DFT results

r2SCAN meta-GGA predicts that an O atom (bonded to 2 In and 2 Zn; 3.32 Å from the defect) at an O vacancy (charge +2; the missing O was bonded to 2 In and 2 Zn; nearest metals Zn at 2.3 Å, In at 2.5 Å, Zn at 3.1 Å, Ga at 3.3 Å and In at 3.3 Å) in underdense amorphous InGaZnO4 of density 5.24 g/cm³ (remark: not checked against measurements; a learned potential made the glass; without the cell's charged background, about 0.2 eV higher per unit of positive charge; with the core hole its sign may differ) has an initial-state O 1s core-level binding energy shift relative to the O average in the defect-free film of 0.43 eV and an O 1s BE shift (initial state only, same atom, defective minus pristine) of 0.10 eV.